[r2SCAN] hexagonal potassium copper sulfide (KCu₃S₃) (P6̄2m): net spin moment = 0.00 Bohr magnetons per atom
[r2SCAN] trigonal silver vanadium oxide (Ag₃V₅O₁₄) (P31m): net spin moment = 0.00 Bohr magnetons per atom
[r2SCAN] Sr2ZnWO6 (P21/c): net spin moment = 0.00 Bohr magnetons per atom
[r2SCAN+rVV10] hexagonal ordered Na₀.₅Li₀.₅BaBi (P6̄m2): net spin moment = 0.00 Bohr magnetons per atom